{"formula": "CdZnS2", "sg": "P3m1, No. 156", "case": "(11-20) surface plane, 7.9 Å thin film", "xc": "PET-OMat-S+D3(BJ) (machine-learned potential)", "surface energy σ [J/m2]": 0.49}
{"formula": "WMoB2", "sg": "I-4m2", "case": "(100) surface, 4.7 Å film", "xc": "MACE-MPA-0 (machine-learned potential)", "surface energy σ [J/m2]": 3.29}